cubic Y$_2$O$_3$, nitrogen–vacancy complex (NO–VO), charge 0, spin 1/2, about C1 symmetry, nucleus: Y with 4 O at 2.20 to 2.34 Å and 1 N at 2.25 Å, 4.25 Å from the atom with the most spin
functional: r²SCAN on HSE06 geometries
remark: hardly checked against measurements for such a metal; the orbital term is left out, and may be large; the isotropic part lacks core polarization
isotropic ⁸⁹Y hyperfine coupling a: -38.7 MHz
axial ⁸⁹Y hyperfine coupling b (A∥ = a + 2b): -3.87 MHz

hexagonal La$_2$O$_3$, yttrium–yttrium complex (YLa–YLa), charge -1, spin 1/2, about C1 symmetry, nucleus: Y with 7 O at 2.23 to 2.78 Å, part of the defect, 7.2 Å from the atom with the most spin
functional: DD-PBE0 on HSE06 geometries
remark: the defect's images may have set the spin's place; the isotropic part lacks core polarization
isotropic ⁸⁹Y hyperfine coupling a: 0.13 MHz
axial ⁸⁹Y hyperfine coupling b (A∥ = a + 2b): 0.02 MHz